Computed values

InBaSiF (space group P4/nmm, no. 129)
functional: r²SCAN+D3(BJ)-ATM+SOC
mean atomic volume: 24 A^3/atom